Simulation summary

[WC] MgZnSnO₄ [Cm], neutral Mg vacancy (6-fold site), 28-site supercell: total spin magnetic moment of the cell = 1.998 μB, maximum site-projected spin moment = 0.824 μB
[HSE06] MoPtPdNi [P4mm], (110) surface, 7.7 Å film: computed bandgap energy = 0.00 eV
[HSE06] Ga₄Ta₃NbO₁₆ [C2]: enthalpy of mixing ΔH_mix from the P2/c end members GaTaO₄ and GaNbO₄ = -0.155 meV/atom
[r²SCAN] Ga₂S₂Te [I4₁md], Se at the Ga position, 1/12 substitution: total spin magnetic moment of the cell = 1 μB, maximum site-projected spin moment = 0.190 μB
[AM05] (010) K₂CdSbH surface [P2₁/m], thickness t = 9.6 Å: electron affinity = 1.43 eV
[r²SCAN] SrCaCu₂P₂ [P-3m1]: density of states within about 0.4 eV of the Fermi energy = 0.143 states/eV per atom
[HSE06] TaMnIrRh [I-4m2], Cr at the Mn position, 1/8 substitution (remark: doubtful: it relaxed to a cell whose proportions differ from the given one's by over 8%): density of states within about 0.4 eV of the Fermi energy = 0.302 states/eV per atom, electron spin polarization in an energy window around EF = -13.90 %, total spin magnetic moment of the cell = 0.260 μB, maximum site-projected spin moment = 4.358 μB
[GGA-PBEsol] LaYbSe₂S [Cmc2₁]: B0 = 70 GPa
[HSEsol] (10-11) AlB2-type MgB₂ surface [P6/mmm], thickness t = 12.7 Å: E_vac − EF = 3.48 eV
[HSE06] K2HfH2F4 [Amm2] (remark: doubtful): harmonic average of the effective mass of holes over crystal directions = 2.711 m₀
[GGA-PBEsol] Pb₄SSeTe₂ [C2/m]: Debye temperature derived from elastic moduli = 198.2 K
[HSE06] BiInO₃ [R3c], Ga at the In position, 1/8 substitution: substitution energy E_sub = -0.50 eV
[LDA] Zr₂InAl [I-4m2]: density of states within about 0.4 eV of the Fermi energy = 0.646 states/eV per atom
[HSE06] TiMo2NbC4 [C2/m], (010) surface, 7.7 Å film (remark: doubtful: it includes the strain energy of another functional's geometry): surface energy per unit area = 3.26 J m⁻²
[SCAN0] α-Zn₃P₂: computed largest eigenvalue gap in the neighborhood of the Fermi level = 1.919 eV, computed ε(lowest unoccupied) − ε(highest occupied) = 1.919 eV; vs experiment: band gap = 1.5 eV
[r²SCAN] FeSi-type PtAl: density of states within about 0.4 eV of the Fermi energy = 0.221 states/eV per atom, Voigt–Reuss–Hill shear modulus = 83.34 GPa, Hill Young's modulus EH = 220.0 GPa, elastic stiffness c11 = 321.5 GPa, elastic stiffness c12 = 145.1 GPa, elastic stiffness c44 = 80.27 GPa